Calculated properties

monoclinic MnPd5 intermetallic (space group C2/m, #12) / r2SCAN (remark: not the ground state) / enthalpy of formation -0.26 eV/atom
monoclinic FeCo4NiPd2 intermetallic (space group Cm, #8) / EAM (force field) / volume 12.3 Å³ per atom
rhombohedral Hg2SiGeO6 (space group R-3, #148) / LDA (remark: doubtful: it includes the strain energy of another functional's geometry) / enthalpy of formation -1.58 eV/atom
orthorhombic yttrium iron platinum silicide Y2FePt3Si4 (space group C222, #21), substitutional lutetium impurity at the yttrium site, 1-in-6 replacement / r²SCAN+SOC (remark: doubtful: it includes the strain energy of another functional's geometry) / energy of substitution 0.35 eV
orthorhombic yttrium germanide YGe (space group Pnma, #62) / HSE06 / density of states within about 0.2 eV of the Fermi energy 0.364 states/eV per atom
Cd3HgMg2O6 (space group P1) / MACE-MPA-0 (machine-learned potential) / G_Hill 25.73 GPa / E_Hill 70.87 GPa / largest normal-mode wavenumber at the simulation cell's Brillouin-zone center 495.6 cm-1 / alloy formation enthalpy from the Cmc21 parent compounds Hg2MgO3 and Cd2MgO3 1.913 meV per atom / Voigt-Reuss-Hill Poisson ratio ν_VRH 0.377 / longitudinal wave velocity of the polycrystalline aggregate 4.621 km/s
tetragonal palladium platinum germanide PdPtGe (space group P4/nmm, #129), (100) facet, slab thickness = 9.6 Å / r²SCAN+SOC / surface energy per unit area 1.35 J/m2
rhombohedral lead hafnium zirconium oxide Pb2HfZrO6 (space group R-3, #148) / HSE06 / median of the optical transition energies 7.839 eV